Computed values

compound; symmetry; theory; remark; highest optical phonon frequency at Γ [cm⁻¹]
Li3PS2Se2; Fmm2; PBE; without LO-TO splitting; 520
ZnIn₆GeN₈; P3m1; GFN1-xTB (tight binding); without LO-TO splitting; 466